Computed values

According to r2SCAN, an O atom (bonded to 4 Zn; 3.57 Å from the defect) (the higher in shift of 2 such) at an O vacancy (charge 0; the missing O was bonded to 4 Zn; nearest metals Zn at 1.5 Å, Zn at 1.7 Å, Zn at 2.0 Å, Zn at 2.1 Å and Zn at 2.8 Å) in amorphous Ga-Zn-O with Ga:Zn = 1:5 (remark: not checked against measurements; a learned potential made the glass; with the core hole its sign may differ) has a ΔEB(O 1s, initial state) with respect to the pristine-film O average of 0.62 eV and an initial-state chemical shift of the O 1s XPS binding energy from the same atom's defect-free value of 0.06 eV.
At the LAK on r2SCAN geometries level, InGaZnO4 (R3m) with Zr on 11.1% of the Zn sites (1.4×10²¹ cm⁻³) (crystal with Ga and Zn in separate layers, periodic array of neutral dopants, at the undoped r2SCAN lattice, no spin-orbit coupling) (remark: not checked against measurements) shows an Ω_cell × rms electron–dopant matrix element Mkk′ for k and k′ 0.73 Å⁻¹ apart at 1.51 eV from the band edge of 5 eV Å³.
According to r2SCAN+rVV10, the WN/o-HfO₂/WN stack in short circuit ((111)-oriented Pca2_1 film, N-terminated (0001) electrodes) (sharp-interface monodomain model, 6 cation planes, WN (NiAs prototype) strained to the film's in-plane cell, cubic fluorite reference for P) (remark: not checked against measurements) has a mean bulk cation–anion polar displacement along the out-of-plane direction of 0.17 Å.
At the r2SCAN-D4/SMD//B3LYP-D4 level, the wet-chemical oxidation of silicon by an aqueous NH₃/H₂O₂ mixture as modeled at the Si-Si bond of the Si(SiH₃)(OH)₂-SiH₃ cluster (extra explicit H2O: 3, etchant: 1 M and preassociated, oxidation: multistep) (remark: this method missed its lab check; the change with temperature is unreliable) shows a decadic logarithm of the Eyring–Polanyi rate per bond in s⁻¹ at 80 °C with the pre-formed etchant complex at 1 mol dm⁻³ of 4.2.
At the rev-vdW-DF2//r2SCAN+rVV10 level, the reaction O(surface) + Cl2(g) → 2 Cl(surface) + 1/2 O2(g) on initially bare monoclinic ZrO2(-111), after replacing 1.5 O per nm² by 2 Cl each (1.33 nm² cell) (remark: not checked against measurements) shows a mean differential reaction energy over the range from zero to this coverage of -1.33 eV.
At the transition-state theory on HSE06-D3(BJ)//r2SCAN+rVV10 level, the reaction OH* + aniline → NHPh* + H2O on Si0.5Ge0.5(100), with OH on each dimer's Si and H on its Ge, on alternate sides of the row (lateral cell area 1.22 nm², under 10 Pa of gas) (remark: r2SCAN+rVV10 missed its lab check on sticking probabilities; one random arrangement of the alloy; with estimated vibrations) shows a log10(net TOF / s⁻¹) at 150 °C, without competing reactions of -10.9, a log10(net TOF / s⁻¹) at 250 °C, without competing reactions of -9.1, a log10(net TOF / s⁻¹) at 350 °C, without competing reactions of -7.8 and a log10(net TOF / s⁻¹) at 450 °C, without competing reactions of -6.9.
At the r2SCAN+rVV10 level, an N atom (in C11H24HfN3; bonded to 2 C and Hf; one of 2 alike) of reacted HfCp(NMe2)3 (turned into C11H24HfN3 (with H from the slab, on O)) on amorphous SiO₂ surface at a coverage of 4.1 OH per nm² (adsorbed at a surface density of 0.69 × 10¹⁴ per cm²) (remark: one small patch, and a learned potential made the glass; the surface is metastable, as it has a lower form; other products may be lower) shows a min. N-C bond distance of 1.45 Å, a largest bond length d(N–C) of 1.46 Å, a bond distance R(N–Hf) of 2.05 Å and a Δz above the uppermost heavy atom of the adsorbate-free surface of 1.2 Å.
According to optB88-vdW//rev-vdW-DF2, cleavage of chlorine from surface-bound SiClN(CH₃)₂, with SiN(CH₃)₂ and Cl both staying adsorbed, on Mo₅Si₃(110) terminated by silicon (remark: the same calculation in rev-vdW-DF2 missed its lab check) has a forward activation barrier from the adsorbed reactant of 0.53 eV.
According to r2SCAN, an O atom (bonded to 1 In and 2 Ga; 3.33 Å from the defect) at interstitial H (charge -1; as a hydroxyl; nearest metals In at 2.6 Å, In at 2.7 Å, Ga at 2.9 Å, Ga at 3.0 Å and Ga at 3.2 Å) in amorphous In-Ga-O with In:Ga = 1:2 (remark: not checked against measurements; a learned potential made the glass; metals trap two of the electrons, and in HSE06 such forms are almost never as stable as charge +1; includes a lasting rearrangement of the glass; without the cell's charged background, about 0.2 eV higher per unit of positive charge; with the core hole its sign may differ) has a ΔEB(O 1s, initial state) with respect to the pristine-film O average of -0.29 eV and an initial-state chemical shift of the O 1s XPS binding energy from the same atom's defect-free value of -0.01 eV.
At the r2SCAN+rVV10 level, the reaction N-H* + N-AlMe2* → (N)2AlMe* + CH4 (later ligand exchange; following N-H* + AlMe3 → N-AlMe2* + CH4; the grafted Al is bonded to one N and one NH2 of the surface) on AlN(101̄0) surface terminated by one NH₂ per top-layer Al and one H per top-layer N (A = 0.93 nm² per surface cell) shows a d(H–C) at the TS (bond formed) of 1.36 Å, a d(N–H) at the TS (bond cleaved) of 1.39 Å, a d(Al–C) at the TS (bond cleaved) of 2.24 Å and a lower limit of the transition-state imaginary frequency of 1210 cm⁻¹.
At the PBE0-D3(BJ) on r2SCAN+rVV10 geometries level, one Ar atom in vitreous Al₂SiO₅ (in the ring of 5 Al, 2 Si and 7 O forming one cell's limiting constriction, whose centre lies 1.48 Å from the nearest atom of the undistorted network, shortest contact 2.46 Å for Ar···O) (remark: not checked against measurements; a learned potential made the glass; bonds of the glass change) shows a percolation barrier for permeation through the glass, measured from the free gas of 2.51 eV.
At the PBE0-D3(BJ) level, the gas-phase reaction Rh(MeCp)(chd) → Rh(cyclo[CH2CHCHCHCHCH]) + cyclo[C(CH3)CHCH2CHCH] (chd: 1,3-cyclohexadiene) shows an absolute value of the TS imaginary frequency of 1496 cm⁻¹, a C–H distance in the transition state, breaking bond of 1.362 Å, a Rh–C distance in the transition state, breaking bond of 2.813 Å and a r(C···H) of the newly forming bond in the transition structure of 1.408 Å.